Computed values

ωB97X-D3(BJ) predicts that gaseous (CF3)2CHOH⁺ (doublet, cation of: hexafluoroisopropanol) has an OH group Hirshfeld spin population of 0.24, a CH group Hirshfeld spin population of 0.22, a lowest Hirshfeld spin population on one C atom that bears no H of 0.02, a highest Hirshfeld spin population on one C atom that bears no H of 0.25, a least positive Hirshfeld spin population of any fluorine atom of 0.00 and a maximum Hirshfeld net spin (α − β) at any one fluorine centre of 0.08.

ωB97X-D3(BJ) predicts that gaseous AcOH⁺ (doublet, cation of: acetic acid) has an OH group Hirshfeld spin population of 0.04 and a Hirshfeld spin density on the oxygen bearing no hydrogen atoms of 0.82.